DFT (PBEsol) run on CoNi2Cu [P2/m], -2.4% biaxial strain parallel to (010) finished: longest distance from Ni to its first shell of neighbours = 2.489 Å
DFT (PBEsol) run on Fe2CoPdNi4 [Pmmm], ε_[010] = -2.25%, uniaxial finished: longest distance from Ni to its first shell of neighbours = 2.552 Å, mean transverse strain = 0.818 %
DFT (PBEsol) run on IrPdNi2Si4 [Pm], -2% biaxial strain parallel to (010) finished: longest distance from Ni to its first shell of neighbours = 2.825 Å, strain normal to the (010) plane = 2.709 %
DFT (PBEsol) run on Ru5Ni3 [Pmm2], -3.6% biaxial strain parallel to (001) finished: longest distance from Ni to its first shell of neighbours = 2.700 Å, strain normal to the (001) plane = 3.500 %
DFT (PBE) run on RuNiCu2 [Cm], +1% biaxial strain parallel to (100) finished: longest distance from Ni to its first shell of neighbours = 2.659 Å, strain normal to the (100) plane = -0.740 %
DFT (PBEsol) run on MnP-type NiSi, -2.4% biaxial strain parallel to (001) finished: longest distance from Ni to its first shell of neighbours = 2.693 Å, strain normal to the (001) plane = 2.828 %
DFT (PBEsol) run on NiPdGeSi [Pm], +1% biaxial strain parallel to (100) finished: longest distance from Ni to its first shell of neighbours = 2.858 Å, strain normal to the (100) plane = -0.900 %
DFT (PBEsol) run on Pt2Mo-type MoNi2 [Immm], +1% biaxial strain parallel to (001) finished: longest distance from Ni to its first shell of neighbours = 2.616 Å, strain normal to the (001) plane = -0.709 %
DFT (PBE) run on Ag4CuNiSn2 [Pm], +0.8% biaxial strain parallel to (100) finished: longest distance from Ni to its first shell of neighbours = 3.202 Å, strain normal to the (100) plane = -1.101 %
DFT (PBE) run on FeCoNi2 [Pmm2], +0.5% uniaxial strain along [001] finished: longest distance from Ni to its first shell of neighbours = 2.605 Å, mean transverse strain = -0.147 %
DFT (PBE) run on Hf2CoNi3Si4 [C222], -1.5% biaxial strain parallel to (001) finished: longest distance from Ni to its first shell of neighbours = 2.254 Å, strain normal to the (001) plane = 1.411 %
DFT (PBEsol) run on CoNi3Si8 [Pmmm] finished: longest distance from Ni to its first shell of neighbours = 2.338 Å